Pb4Fe3O8Cl (space group P4/mmm) (at 3 GPa) was studied in PBEsol, where its magnetization M equals 0.69 Bohr magnetons per atom.
Within LDA, CoH6K2Ni (space group #164) is found to have a magnetization M of 0.03 Bohr magnetons per atom.